Simulation summary

At the GGA-PBE level, intermetallic RhCo3 (P-6m2, hexagonal) shows a magnetic moment of 0.00 Bohr magnetons per atom.

According to GGA-PBEsol, CoNiAl2 (Pm) (-0.8% biaxial strain in the (001) plane) has a magnetic moment of 0.08 Bohr magnetons per atom.